Simulation summary

LAK run on Mo-Pt-Au compound MoPt2Au2 (space group P-3m1, trigonal) (remark: doubtful: it includes the strain energy of another functional's geometry) finished: formation energy = 0.0 eV/atom